First-principles data

With DFT-PBEsol, we obtain for LaScAl2O6 [Imm2] (-0.8% biaxial strain in the (001) plane) a volume per atom of 10 Å³ per atom.